Calculated properties

Task: estimate the G₀W₀@r2SCAN (with r2SCAN's spin-orbit coupling added) result for La2Te2S [Pnma].
Answer: calculated excess of the least direct gap over the band gap by G0W0 with spin-orbit coupling 0.00 eV

Task: estimate the G₀W₀@r2SCAN (with r2SCAN's spin-orbit coupling added) result for Zn4Se3S [R3m].
Answer: calculated excess of the least direct gap over the band gap by G0W0 with spin-orbit coupling 0.00 eV

Task: estimate the G₀W₀@r2SCAN (with r2SCAN's spin-orbit coupling added) result for Cd2SeS [P3m1].
Answer: calculated excess of the least direct gap over the band gap by G0W0 with spin-orbit coupling 0.00 eV

Task: estimate the G₀W₀@r2SCAN (with r2SCAN's spin-orbit coupling added) result for ZnBeO2 [I-42d].
Answer: calculated excess of the least direct gap over the band gap by G0W0 with spin-orbit coupling 0.00 eV

Task: estimate the G₀W₀@r2SCAN result for Al2Si2O7 [C2/c].
Answer: calculated excess of the least direct gap over the band gap by G0W0 with spin-orbit coupling 0.00 eV

Q: What does G₀W₀@r2SCAN (with r2SCAN's spin-orbit coupling added) give for Mg2Ge2As3P [C2]?
A: The calculated excess of the least direct gap over the band gap by G0W0 with spin-orbit coupling is 0.00 eV.

Task: estimate the G₀W₀@r2SCAN (with r2SCAN's spin-orbit coupling added) result for MgCdSe2 [P-4m2].
Answer: calculated excess of the least direct gap over the band gap by G0W0 with spin-orbit coupling 0.00 eV

Task: estimate the G₀W₀@r2SCAN (with r2SCAN's spin-orbit coupling added) result for La4Ti3O12 [R-3].
Answer: calculated excess of the least direct gap over the band gap by G0W0 with spin-orbit coupling 0.00 eV